First-principles data

Ag4GeO5 (space group I4) by r2SCAN+SOC -> r²SCAN bandgap including SOC 0.13 eV
PbAc2Br2 (space group R-3m) by r2SCAN+SOC -> r²SCAN bandgap including SOC 0.26 eV
Au1 Br2 K1 (space group R$\bar{3}$m) by r2SCAN+SOC -> r²SCAN bandgap including SOC 3.23 eV
C$_{11}$H$_{16}$ClNO$_{2}$ (space group P$\bar{1}$) by r2SCAN+SOC -> r²SCAN bandgap including SOC 3.51 eV
Mg2 O6 Sc1 Ta1 (space group R3) by r2SCAN+SOC -> r²SCAN bandgap including SOC 4.83 eV
Ag1 Ba1 Br5 Cs2 (space group Cmc2$_{1}$) by r2SCAN+SOC -> r²SCAN bandgap including SOC 3.22 eV
Ga2TaSbO8 (space group Cmmm) by r2SCAN+SOC -> r²SCAN bandgap including SOC 2.35 eV
CdAuO2 (space group P-1) by r2SCAN+SOC -> r²SCAN bandgap including SOC 1.18 eV
C$_{14}$H$_{21}$NO$_{2}$S (space group P1) by r2SCAN+SOC -> r²SCAN bandgap including SOC 4.16 eV
CsSbClF3 (space group I-42m) by r2SCAN+SOC -> r²SCAN bandgap including SOC 3.96 eV
Zn3GeTe2F6 (space group C2) by r2SCAN+SOC -> r²SCAN bandgap including SOC 2.28 eV
Au2 Ba1 S1 Se3 Si1 (space group P1) by r2SCAN+SOC -> r²SCAN bandgap including SOC 0.98 eV
magnesium tungstate (space group Pbcn) by r2SCAN+SOC -> r²SCAN bandgap including SOC 3.31 eV [experimental value: MgWO4 (wolframite, P2/c): band gap 4.06 eV (direct, optical absorption)]
Ba1 Ge1 O6 Te1 (space group P$\bar{6}$c2) by r2SCAN+SOC -> r²SCAN bandgap including SOC 3.87 eV
F6 Rb5 Tl1 (space group C2/m) by r2SCAN+SOC -> r²SCAN bandgap including SOC 4.88 eV
Ga1 Pt2 Sb1 Ti2 (space group I$\bar{4}$2d) by r2SCAN+SOC -> r²SCAN bandgap including SOC 0.81 eV